First-principles data

compound; space group; case; functional; calculated Eg [eV]
SnPt2S2Te3Se; -; 2D sheet, ε = +2.4% along the shortest lattice translation, zero transverse strain; PBE0@PBE; 2.39
ordered In0.5Ga0.5AlO3; R3; -; GW (G₀W₀@PBE); 4.82